Simulation summary

[r2SCAN] amorphous In-Ga-Zn oxide (In:Ga:Zn = 2:1:1), In atom (bonded to 6 O; 3.79 Å from the defect) at an O vacancy (charge 0; the missing O was bonded to 1 In and 2 Ga; nearest metals Ga at 1.6 Å, Ga at 1.6 Å, In at 2.1 Å, Zn at 3.2 Å and In at 3.2 Å) (remark: such values missed their lab check, which had only other elements; a learned potential made the glass): ¹¹⁵In quadrupolar coupling constant C_Q = -101 MHz, EFG asymmetry parameter η = 0.27
[ωB97M-V//r2SCAN+rVV10] β-Si3N4(0001) with 6.0 NH2 and 6.0 NH per nm², reaction N-H* + SiH3(NiPr2) → N-SiH3* + HNiPr2 (first ligand exchange), 1.50 nm² cell (remark: not checked against measurements): precursor-state adsorption energy before reaction (negative = bound) = -0.60 eV, ΔE_rxn from the separated reactants to the separated products = -0.43 eV, reaction energy from separated reactants to adsorbed products, before desorption = -0.76 eV, desorption energy of the gaseous product = 0.33 eV
[HSE06] ordered Ga0.125Al0.875N (Cm, no. 8), Hf_Al center, ordered compound, not a random alloy, Wyckoff site 4b, 4 × N at d_avg = 1.89 Å (remark: a lower state may be missing; this method missed its lab check on levels): emission FWHM at room temperature for hole capture in charge state 0 = 0.70 eV
[ωB97X-D3(BJ)] gaseous SnCl4(NCMe)⁺, doublet, cation of: (acetonitrile)tetrachlorotin: maximum Hirshfeld spin population on a single Cl atom = 0.64, Hirshfeld spin population on the acetonitrile ligand = 0.00